Calculated properties

r2SCAN+rVV10 run on H/Si(100)-(2×1) at one H per dimer atom, BCl3 adsorbed, 1.18 nm² of surface per supercell finished: minimum interatomic distance between B of the adsorbed molecule and H of the substrate surface = 2.55 angstrom